DFT results

InGaN2 in P3m1, No. 156 by r²SCAN → rigidity modulus 73 GPa, elastic modulus 191 GPa
(10-12)-oriented CaAs2O6 surface in P63/mcm, No. 193 by r²SCAN → surface energy σ 0.9 J m-2